According to PBEsol ΔSCF on HSE06 geometries, an O atom (bonded to 3 In at 2.17 to 2.42 Å and 1 Hf at 2.21 Å; 5.0 Å from the defect's centre; 1.1 Å into the amorphous In3GaZn2O8 from the interface) at an O vacancy (charge 0; 0.1 Å into the amorphous HfO2 from the interface) in a stack of a-HfO2/a-In3GaZn2O8 stack (remark: atoms' shifts narrowly missed their lab check; one small model of the interface) has a core-level O 1s binding-energy shift (relative to the mean line inside the amorphous In3GaZn2O8 without the defect) of 0.05 eV, an initial-state part of the O 1s shift (relative to the mean line inside the amorphous In3GaZn2O8 without the defect) of 0.31 eV and a final-state (screening) part of the O 1s shift (relative to the mean line inside the amorphous In3GaZn2O8 without the defect) of -0.26 eV.